formula, symmetry, method, remark, result
ScTiO, P4/nmm, "r2SCAN, for its lowest face", -, specific surface energy 1.15 J m-2; electron work function 1.59 eV
Al3Pd, P2_1/m, "r2SCAN, for its lowest face", -, specific surface energy 0.93 J m-2; electron work function 4.16 eV
Ga2Mo2C, P6_3/mmc, "r2SCAN, for its lowest face", -, specific surface energy 1.59 J m-2; electron work function 4.28 eV
CuSr2F6, Cmce, "r2SCAN+rVV10, for its lowest face", -, specific surface energy 0.61 J m-2; ionisation potential (IP) of the facet 7.37 eV
VBa4N4, P-1, "r2SCAN, for its lowest face", -, specific surface energy 0.35 J m-2; electron work function 2.26 eV
InNbS2, P-6m2, "r2SCAN+rVV10, for its lowest face", -, specific surface energy 0.43 J m-2; electron work function 3.83 eV
manganese tungstate, P2/c, "r2SCAN+U, for its lowest face", -, specific surface energy 0.53 J m-2; ionisation potential (IP) of the facet 6.04 eV
perovskite dysprosium chromite, -, "r2SCAN+rVV10, for its lowest face", 4f levels left out, specific surface energy 2.00 J m-2; ionisation potential (IP) of the facet 5.11 eV
FeMn3Ge2, Ibam, "r2SCAN, for its lowest face", -, specific surface energy 0.98 J m-2; electron work function 4.14 eV
Ni3Gd2, Cmce, "r2SCAN, for its lowest face", -, specific surface energy 1.21 J m-2; electron work function 2.92 eV
CdAuRb2, R3m, "r2SCAN+rVV10, for its lowest face", -, specific surface energy 0.10 J m-2; electron work function 2.08 eV
BiSnLa, Cmcm, "r2SCAN+rVV10, for its lowest face", -, specific surface energy 0.88 J m-2; electron work function 3.78 eV
Co4MnTi3, R-3m, "r2SCAN, for its lowest face", -, specific surface energy 2.47 J m-2; electron work function 4.44 eV
W3Nb, Fm-3m, "r2SCAN, for its lowest face", -, specific surface energy 3.27 J m-2; electron work function 4.69 eV
AuGeTe, Pmn21, "r2SCAN+rVV10, for its lowest face", -, specific surface energy 0.20 J m-2; electron work function 4.75 eV
MnPt4Zn3, I4/mmm, "r2SCAN, for its lowest face", -, specific surface energy 1.53 J m-2; electron work function 4.92 eV
Hf4MgN5, I4/m, "PBEsol, for its lowest face", -, specific surface energy 1.66 J m-2; electron work function 2.23 eV
TaHfN2, Pbcm, "r2SCAN, for its lowest face", -, specific surface energy 2.05 J m-2; electron work function 3.67 eV
Zr4HfN6, Cmcm, "r2SCAN, for its lowest face", -, specific surface energy 1.38 J m-2; electron work function 4.00 eV
D03 CoFe3, -, "r2SCAN, for its lowest face", -, specific surface energy 2.60 J m-2; electron work function 4.88 eV
PdTiZr, P4/nmm, "r2SCAN, for its lowest face", -, specific surface energy 1.74 J m-2; electron work function 4.01 eV
Zr3O2, R-3m, "r2SCAN+rVV10, for its lowest face", -, specific surface energy 1.19 J m-2; electron work function 4.10 eV
Ga2ZnGeN4, Pmn2_1, "r2SCAN, for its lowest face", -, specific surface energy 1.68 J m-2; ionisation potential (IP) of the facet 5.91 eV
α-pentatantalum trisilicide, -, "r2SCAN, for its lowest face", -, specific surface energy 2.42 J m-2; electron work function 4.45 eV
Ti4GeSi7, P-1, "r2SCAN, for its lowest face", -, specific surface energy 1.57 J m-2; electron work function 4.48 eV
Bi2Sr3O, Cmcm, "r2SCAN+rVV10, for its lowest face", -, specific surface energy 0.60 J m-2; electron work function 3.80 eV
Y4N3, R-3m, "PBEsol, for its lowest face", -, specific surface energy 1.13 J m-2; electron work function 2.41 eV
Nb3FeS6, P6_322, "r2SCAN, for its lowest face", -, specific surface energy 0.62 J m-2; electron work function 4.36 eV
DyRhBi, P-62m, "r2SCAN+rVV10, for its lowest face", -, specific surface energy 1.08 J m-2; electron work function 3.83 eV
Fe2VB4, Immm, "PBEsol, for its lowest face", -, specific surface energy 2.72 J m-2; electron work function 5.02 eV
V3B2, P4/mbm, "r2SCAN, for its lowest face", -, specific surface energy 3.49 J m-2; electron work function 4.52 eV
La5SrSe8, I-4, "r2SCAN+rVV10, for its lowest face", -, specific surface energy 0.80 J m-2; electron work function 3.45 eV